Calculated properties

According to RPBE, Ca2ZnGa3 (Cm) has a RPBE adsorption energy of N of -0.13 eV. According to r2SCAN+rVV10, NaSbP2S6 (P2_1) has a mean atomic volume of 23 Å^3/atom. At the DFT (r2SCAN) level, Gd16Bi15PO48 (R3) shows a density of 8.37 g/cm3, a decomposition energy ΔEd (compound minus competing phases) of 130 meV per atom and an atomisation energy per atom of 5.44 eV per atom. At the r2SCAN, from the Fermi surface level, BaPdAl4 (Pmma) shows an average unscreened plasma frequency of 3.34 eV.